germanium at the (20-21)[1-210] symmetric tilt grain boundary in hcp ruthenium, substituting on the most compressed Ru site, one solute atom per 0.72 nm² by r2SCAN meta-GGA (remark: this method missed its lab check) => segregation energy from substitutional solution in bulk ruthenium (negative when the solute is bound) -0.16 eV